Calculations on CdPbO2 [P4mm] with rev-vdW-DF2 yield an E_f of -1.0 eV atom⁻¹.

With PBEsol, we obtain for a slab model of the (001) surface of MoNi (~11 Å thick ({001} of the parent tetragonal lattice), outermost Mo replaced by W) (remark: doubtful) an electron work function of 4.7 eV.